Calculated properties

Within optB88-vdW//rev-vdW-DF2, AlH2(N(CH3)3)(a) → AlH(N(CH3)3)(a) + H(a) on Al3Ta (110) with Al termination (remark: this method puts whole depositions too far uphill) is found to have a reaction energy E_rxn, non-interacting separate adsorbates of 0.64 eV. BF* → B* + F* on Ru(0001) was studied in RPBE//rev-vdW-DF2 (remark: not checked against measurements), where its reaction energy E_rxn, non-interacting separate adsorbates equals 1.51 eV. the H-transfer step from adsorbed SiH2N(CH3)2 to the Mo(110) surface, SiH2N(CH3)2* → SiHN(CH3)2* + H* was studied in r²SCAN+rVV10//rev-vdW-DF2 (remark: not checked against measurements), where its reaction energy E_rxn, non-interacting separate adsorbates equals -0.38 eV. The reaction aniline → C6H6N(CH3)* + H* (in which the surface's O-C bond parts, with what it took from the surface in brackets) on α-cristobalite SiO2(101) with 4.9 OCH3 per nm² (1.63 nm² cell) was studied in rev-vdW-DF2//r²SCAN+rVV10 (remark: not checked against measurements; a product has no bond to the surface, and might desorb), where its reaction energy with the products still adsorbed, referenced to the separated reactants equals -0.97 eV.